Within r²SCAN+D3(BJ), ZrTe2S6 (C2/m) (-2% biaxial strain in the (001) plane) is found to have a lowest optical phonon at the zone centre (negative if imaginary) of -36.51 cm⁻¹.
Within SevenNet-0 (machine-learned potential), Ge3 Si3 Sn2 (Pm) (uniaxial [001] strain of -1%) is found to have a lowest optical phonon at the zone centre (negative if imaginary) of 51.61 cm⁻¹.
Within MACE-MPA-0 (machine-learned potential), C4 Cr2 Si1 V1 (P3m1) is found to have a lowest optical phonon at the zone centre (negative if imaginary) of 103.8 cm⁻¹.
Within DFT (r2SCAN), Ge7 Si4 Sn1 (P1) ((001) in-plane biaxial strain of +0.8%) is found to have a lowest optical phonon at the zone centre (negative if imaginary) of 68.05 cm⁻¹.
Ga2 O5 Sr1 Zn1 (C2) was studied in r²SCAN+D4, where its lowest optical phonon at the zone centre (negative if imaginary) equals 48.50 cm⁻¹, its mean electronic relative permittivity equals 3.798 and its long-wavelength refractive index (mean over directions) equals 1.949.
Al2 Cu1 Ru1 (Fm$\bar{3}$m) was studied in PET-OMat-S (machine-learned potential), where its lowest optical phonon at the zone centre (negative if imaginary) equals 154.3 cm⁻¹.
Au1 Ti1 Zr1 (I4mm) was studied in DFT (PBEsol), where its lowest optical phonon at the zone centre (negative if imaginary) equals 111.2 cm⁻¹.
Within DFT (PBEsol), Ag4 K1 Rb3 Se4 (I4mm) (+1.8% shear deformation between [001] and [110]) is found to have a lowest optical phonon at the zone centre (negative if imaginary) of 30.79 cm⁻¹.